Calculations on the reaction N-SiH2(NEt2)* + NH3 → N-SiH2(NH2)* + HNEt2 (co-reactant's ligand exchange; following N-H* + SiH2(NEt2)2 → N-SiH2(NEt2)* + HNEt2; the grafted Si is bonded to one NH of the surface) on β-Si3N4(0001) with 6.0 surface NH2 and 6.0 surface NH species per square nanometre (cell cross-section 1.50 nm² parallel to the surface) with r2SCAN+rVV10 yield a bond distance of the new Si-N bond in the product state of 1.71 Å.